DFT-PBEsol gives the band of the Si-O stretch of O bonded to Hf and Si (mixed with the motion of the slab's own bonds; one mode per cell) at the reacting site after the step O-H* + Hf(MeCp)2Me(OMe) → O-Hf(MeCp)2(OMe)* + CH4 on α-cristobalite SiO2(101) with 4.9 single silanols per nm² (1.6 nm² cell) (remark: not checked against measurements; the product may have lower forms) an I_IR per cell (E ⊥ surface) of 240 km/mol. DFT-PBEsol predicts that the band of the Si-H stretch of SiH2 bonded to Cl and Ge (2 modes per cell) at the reacting site before the step SiH2Cl* → SiH* + HCl(g) (at two bonded surface atoms (Ge-SiH2Cl and Ge-H)) on (110)-oriented silicon with hydrogen surface termination outside the reaction site (1.3 nm² cell) (remark: not checked against measurements; rough, from few k-points) has an infrared intensity per cell, sum of the two in-plane polarizations of 280 km/mol.